Simulation summary

Within LDA, orthorhombic C2H2N2Se [Pnma] is found to have an average electron effective mass of 1.54 mₑ. Within r2SCAN, orthorhombic HfTi7N8O4 [Imm2] (remark: doubtful) is found to have an average electron effective mass of 0.33 mₑ. Within PBEsol, GeC [R3m] is found to have an average electron effective mass of 0.38 mₑ. Within mBEEF, C6H2F4O2 [P21/c] (at 1.5 GPa) is found to have an average electron effective mass of 0.62 mₑ. rhombohedral Mg2Zn3Se3Te2 [R3m] (at a pressure of 1 GPa) was studied in PBEsol, where its average electron effective mass equals 0.11 mₑ. Within HSE06, Ac2HfN2S2 [I4/mmm] (+1.5% uniaxial strain along [001]) is found to have an average electron effective mass of 0.39 mₑ. Within LDA, orthorhombic CH4N2Se [P2_12_12] (at a pressure of 3 GPa) is found to have an average electron effective mass of 1.15 mₑ. trigonal InGa2Al3As6 [P3m1] was studied in AK13, where its average electron effective mass equals 0.21 mₑ. monoclinic SnS2O8 [C2/m] (at a pressure of 1 GPa) was studied in LDA, where its average electron effective mass equals 0.79 mₑ. tetragonal KLaSn2O6 [P4/mmm] (+1.2% [100] uniaxial strain) was studied in SCAN, where its average electron effective mass equals 0.23 mₑ. Within r2SCAN, rhombohedral Sc2TiVO6 [R3] (remark: not the ground state; doubtful) is found to have an average electron effective mass of 3.19 mₑ. Within r2SCAN, monoclinic HfTiPtS6 [Cm] (remark: doubtful) is found to have an average electron effective mass of 0.78 mₑ. Within r2SCAN, monoclinic Sc3GaAl2N6 [Cm] (-0.8% [001] uniaxial strain) is found to have an average electron effective mass of 0.78 mₑ. Within r2SCAN+D3(BJ), monoclinic ScSb3Se4Te2 [Cm] is found to have an average electron effective mass of 0.30 mₑ. Within BLYP+D3(BJ), cubic SrSnO3 is found to have an average electron effective mass of 0.14 mₑ. rhombohedral Cs2InBiI6 [R3] (shear strain of +2.25% between the [1-100] and [0001] directions) was studied in PBEsol (remark: doubtful: the cells may differ in a second way, such as a distortion that only some of them made, so their differences needn't come from the stated change), where its average electron effective mass equals 0.09 mₑ. Within r2SCAN, tetragonal NbZrTi2O8 [P422] (remark: doubtful: the gap is so narrow that the bands may be inverted) is found to have an average electron effective mass of 2.77 mₑ. monoclinic IrSbSe [P2_1/c] was studied in r2SCAN, where its average electron effective mass equals 0.62 mₑ. Within PBEsol, monoclinic AgCd2SbSe4 [Cm] (remark: doubtful) is found to have an average electron effective mass of 0.38 mₑ. Within revTPSS, monoclinic BiSbSe3 [Cc] (remark: doubtful) is found to have an average electron effective mass of 0.19 mₑ. Within PBEsol, CsNaPdSi2 [P-6m2] is found to have an average electron effective mass of 0.33 mₑ. Within HSE06, wolframite-type GaTaO4 [P2/c] (+3% biaxial strain in the (001) plane) is found to have an average electron effective mass of 0.86 mₑ. Within rVV10, rhombohedral SnAt2 [R-3m] is found to have an average electron effective mass of 0.17 mₑ. orthorhombic Al2GaPAs2 [Imm2] (shear strain of +6.75% between the [100] and [001] directions) was studied in r2SCAN+D4 (remark: doubtful: the differences between the cells may be largely numerical noise or rounding), where its average electron effective mass equals 0.33 mₑ.